First-principles data

a-InGaZnO₄ (low density, 5.24 g/cc), Ga atom (bonded to 4 O; 2.82 Å from the defect) at an O vacancy holding one H (charge +1; as H on metal; the missing O was bonded to 1 In, 1 Ga and 1 Zn; nearest metals Zn at 1.8 Å, In at 2.0 Å, Ga at 2.8 Å, Zn at 3.0 Å and Zn at 3.3 Å) by HSE06 on r2SCAN geometries (remark: such values missed their lab check; a learned potential made the glass; the structure isn't a minimum in HSE06) => ⁷¹Ga C_Q 30.7 MHz